Simulation summary

At the DFT-HSE06 level, CdMg3O4 (Pmn21) shows a κ_ph(300 K) along a from HSE06 Boltzmann transport calculations of 21.89 W/m-K, a b-axis lattice thermal conductivity at 300 K (HSE06, phonon BTE) of 20.47 W/m-K, a lattice part of the thermal conductivity parallel to c at 300 K (Boltzmann transport theory, HSE06 hybrid DFT) of 25.71 W/m-K, a phonon mean free path at 50% cumulative lattice thermal conductivity at 300 K (BTE, HSE06) of 245.6 nm, an isotropic average of κ_l at 300 K in the absence of isotopic disorder (HSE06 Boltzmann transport calculation) of 23.59 W/m-K and a 4ph share of the total scattering rate of heat-carrying phonons at 300 K (HSE06 phonon BTE) of 5.1 %.

At the DFT-HSE06 level, t-lanthanum vanadate shows a κ_ph(300 K) along a from HSE06 Boltzmann transport calculations of 6.68 W/m-K, a b-axis lattice thermal conductivity at 300 K (HSE06, phonon BTE) of 6.68 W/m-K, a lattice part of the thermal conductivity parallel to c at 300 K (Boltzmann transport theory, HSE06 hybrid DFT) of 10.13 W/m-K, a phonon mean free path at 50% cumulative lattice thermal conductivity at 300 K (BTE, HSE06) of 37.7 nm, an isotropic average of κ_l at 300 K in the absence of isotopic disorder (HSE06 Boltzmann transport calculation) of 7.83 W/m-K and a 4ph share of the total scattering rate of heat-carrying phonons at 300 K (HSE06 phonon BTE) of 6.9 %.

At the DFT-HSE06 level, CrNdOS2 (C2/m) (remark: without scattering by spins) shows a κ_ph(300 K) along a from HSE06 Boltzmann transport calculations of 7.12 W/m-K, a b-axis lattice thermal conductivity at 300 K (HSE06, phonon BTE) of 12.07 W/m-K, a lattice part of the thermal conductivity parallel to c at 300 K (Boltzmann transport theory, HSE06 hybrid DFT) of 6.12 W/m-K, an isotropic average of κ_l at 300 K in the absence of isotopic disorder (HSE06 Boltzmann transport calculation) of 8.63 W/m-K and a largest eigenvalue of the κ_l tensor at 300 K (HSE06 + BTE) of 12.07 W/m-K.

According to DFT-HSE06, güggenite (Cu2MgO3) (remark: without scattering by spins) has a κ_ph(300 K) along a from HSE06 Boltzmann transport calculations of 22.05 W/m-K, a b-axis lattice thermal conductivity at 300 K (HSE06, phonon BTE) of 16.53 W/m-K, a lattice part of the thermal conductivity parallel to c at 300 K (Boltzmann transport theory, HSE06 hybrid DFT) of 12.60 W/m-K, an isotropic average of κ_l at 300 K in the absence of isotopic disorder (HSE06 Boltzmann transport calculation) of 17.36 W/m-K and a largest eigenvalue of the κ_l tensor at 300 K (HSE06 + BTE) of 22.05 W/m-K.